Calculated properties

[PBEsol+D3] AuK4RbSb2 (R-3m, #166): average electron effective mass = 0.20 m0
[r2SCAN] ordered HfSn0.5Ge0.5O4 (C222, #21): average electron effective mass = 0.46 m0